formula & symmetry & case & functional & remark & min. optical phonon freq. at Γ (imag. as negative) [cm^-1] \\
\hline
BaPbRuGe2 & I4mm & - & DFT-PBEsol & - & 63.66 \\
ordered Rb$_2$Zn$_{0.5}$Cd$_{0.5}$Si$_{0.5}$Sn$_{0.5}$ & Cm, No. 8 & - & MACE-MPA-0 (machine-learned potential) & - & 34.25 \\
Sc$_3$SnP$_2$ & P6$_3$/mmc, No. 194 & - & SevenNet-l3i5 (machine-learned potential) & - & 43.75 \\
C$_2$H$_9$N$_{11}$O$_8$ & C2/c, No. 15 & at 1.5 GPa & rVV10 & - & 32.39 \\
C$_{44}$H$_{34}$N$_2$Se$_6$ & P-1, No. 2 & - & rVV10 & - & 23.81 \\
Mg$_2$Co$_2$Pb & P4/mbm, No. 127 & - & DFT-PBEsol & - & 39.37 \\
UNi5 & F-43m & +4.5% biaxial strain in the (111) plane & PET-OMat-S (machine-learned potential) & - & 51.95 \\
CrCu$_7$ & Fm-3m, No. 225 & - & DFT-HSE06 & - & 97.16 \\
ordered In$_{0.4}$Ga$_{0.2}$Al$_{0.4}$P & I-4m2, No. 119 & - & MACE-MPA-0 (machine-learned potential) & - & 60.10 \\
SrCd$_5$ & F-43m, No. 216 & - & DFT-HSE06 & - & 44.51 \\
Mn$_7$Ga$_2$O$_6$ & C2/m, No. 12 & - & PET-OMat-S (machine-learned potential) & - & 26.49 \\
NbRuCoPt & Pmmm, No. 47 & - & PET-OMat-S (machine-learned potential) & - & 116.9 \\
HgAsP & P3m1, No. 156 & - & DFT-r2SCAN & doubtful: it relaxed to a cell whose proportions differ from the given one's by over 8% & 12.91 \\
Na$_2$Al$_2$As$_3$ & P2$_1$/c, No. 14 & +1.2% biaxial strain in the (010) plane & DFT-PBEsol & - & 31.61 \\
Ba$_2$WAlO$_6$ & Fm-3m, No. 225 & - & DFT-PBEsol & - & 140.7 \\
SrNiSe$_3$ & P6$_3$mc, No. 186 & - & PET-MAD-S 1.6 (machine-learned potential) & - & 31.29 \\